Computed values

CdCs2O6SSe in R3m, rhombohedral by LDA → Debye temperature from elastic constants 266.9 K
TiZrHfSiO$_8$ in I$\bar{4}$m2 by MACE-MPA-0 (machine-learned potential) → Debye temperature from elastic constants 522.5 K
BaSrTiSnO6 in I-4 by MACE-MPA-0+D3(BJ) (machine-learned potential) → Debye temperature from elastic constants 545.0 K
ordered Sc$_{0.5}$In$_{0.5}$N in P4/mmm by LDA → Debye temperature from elastic constants 627.6 K
SnInAg in P3m1 by GGA-PBEsol → Debye temperature from elastic constants 164.8 K
InGa2P2As in Cm by SevenNet-l3i5 (machine-learned potential) → Debye temperature from elastic constants 320.2 K
ZrPbGeSiO8 in I-4 by MACE-MPA-0+D3(BJ) (machine-learned potential) → Debye temperature from elastic constants 481.6 K
Zn3CdS4 in P-43m by PET-OMat-S (machine-learned potential) → Debye temperature from elastic constants 314.8 K
olivine lithium iron(II) arsenate by CHGNet 0.3.0 (machine-learned potential) (remark: not the ground state) → Debye temperature from elastic constants 331.3 K
BaCa$_2$NBi in P4/mmm by PET-OMAD-S (machine-learned potential) → Debye temperature from elastic constants 285.6 K
L12 Pd3Pt in Pm-3m by r²SCAN → Debye temperature from elastic constants 252.5 K
Al$_2$PO$_5$ in P$\bar{1}$ by SevenNet-l3i5+D3(BJ) (machine-learned potential) → Debye temperature from elastic constants 645.5 K
In$_5$AlAs$_6$ in Cm by GGA-PBEsol (remark: doubtful) → Debye temperature from elastic constants 235.6 K
AgCoSb$_2$ in P$\bar{3}$m1 by LDA → Debye temperature from elastic constants 263.2 K
ZnTi$_2$Si in Pmmm by GGA-PBEsol → Debye temperature from elastic constants 462.0 K
Y3ScGaInN6 in Cm by PET-MAD-S 1.6 (machine-learned potential) → Debye temperature from elastic constants 415.3 K